crystal; space group; system; method; E_surf [J/m²]
Mg2Sn2GeO8; C2/m; (100) surface, 10.0 Å film; PBEsol; 0.74